Mg3BN3 (space group P63/mmc), +0.75% biaxial strain in the (0001) plane | rVV10 (remark: without LO-TO splitting) | highest phonon wavenumber at q = 0 (without LO–TO splitting): 1783 1/cm
cubic antiperovskite Ni3CuN | PET-OMat-S (machine-learned potential) (remark: without LO-TO splitting) | highest phonon wavenumber at q = 0 (without LO–TO splitting): 556 1/cm
TaRh (space group Cmcm) | PET-MAD-S 1.6 (machine-learned potential) (remark: without LO-TO splitting) | highest phonon wavenumber at q = 0 (without LO–TO splitting): 215 1/cm
Pd1 Ta1 (space group P4/nmm), (001) biaxial strain, ε∥ = +3%, ε⊥ = 0 | DFT-HSE06 (remark: without LO-TO splitting) | highest phonon wavenumber at q = 0 (without LO–TO splitting): 184 1/cm
La2CuC (space group Immm) | MACE-MPA-0 (machine-learned potential) (remark: without LO-TO splitting) | highest phonon wavenumber at q = 0 (without LO–TO splitting): 636 1/cm
Au1 La1 Sn1 Zn2 (space group Imm2) | PET-OMat-S (machine-learned potential) (remark: without LO-TO splitting) | highest phonon wavenumber at q = 0 (without LO–TO splitting): 195 1/cm
Cu1 S1 Te1 Y1 (space group R-3m) | r2SCAN+D3(BJ) (remark: without LO-TO splitting) | highest phonon wavenumber at q = 0 (without LO–TO splitting): 307 1/cm
Ag1 Rb1 Te1 (space group P-6m2) | DFT (LDA) (remark: without LO-TO splitting) | highest phonon wavenumber at q = 0 (without LO–TO splitting): 154 1/cm